compound; space group; method; mean imaginary part of the interband dielectric function from 800 to 2500 nm
Ta2C; Pnnm; r²SCAN; 33
In2Rh3Sc2; R-3m; r²SCAN; 29
CoGaAl; Pnma; r²SCAN; 27
AgPt2B2; I4/mmm; r²SCAN; 6.8
SnPd2BaS4; I-42m; r²SCAN; 12
In4ScY2La; R-3m; r²SCAN; 35
Rh4La3P4; Immm; r²SCAN; 22
NbInTe2; P-6m2; r2SCAN+rVV10; 22
Sn4PtNiCa2; Amm2; r²SCAN; 23
MoTaSi; P-62m; r²SCAN; 27
GaZn4Ti5; P4/mmm; r²SCAN; 28
AlAu3Cu; C2/m; r²SCAN; 36